Formula	Space group	Case	Theory	Remark	Cd 3d core-level shift with respect to Cd_Zr in the -2 charge state [eV]
monoclinic ZrO2	P21/c	Cd on Zr's site, charge 0, atom: Cd with 6 O at 2.15 to 2.43 Å, part of the defect	HSE06 ΔSCF on r2SCAN geometries	such values missed their lab check, which had only other elements	0.62